| compound | space group | system | theory | remark | substitution energy E_sub [eV] |
|---|---|---|---|---|---|
| BaH2 | Fm-3m | Ba-site Sr (Sr_Ba), substitution level 1/16 | optB88-vdW | doubtful: it includes the strain energy of another functional's geometry | -0.03 |
| TiNb3Li4 | R-3m | Li-site Cu (Cu_Li) (site 1 of 2), biaxial ε∥ = -1% on (111), doping level 1/16 | PBE | doubtful: it includes the strain energy of another functional's geometry | -0.99 |